First-principles data

Q: What does rev-vdW-DF2 on r²SCAN+rVV10 geometries give for one Kr atom in vitreous Al2SiO5 (remark: not checked against measurements; a learned potential made the glass; in some cells one of the path's saddles is unconfirmed, so the barrier may be too low)?
A: The overall permeation barrier along the optimal minimum-energy path (MEP) through the glass, referenced to the isolated gas species (5-cell median) is 3.74 eV.

Task: estimate the r2SCAN result for ZnO (zinc(II) oxide) [P63mc] (wurtzite structure, in uniaxial strain normal to (11-20), lateral lattice held).
Answer: volume strain εV in tension at ε = 1.2% 1.2 %, volume strain εV in tension at ε = 3% 3.0 %, volume strain εV in tension at ε = 6% 6.0 %, volume strain εV in tension at ε = 9% 9.0 %, volume strain εV in tension at ε = 12% 12.0 % and volume strain εV in tension at ε = 15% 15.0 %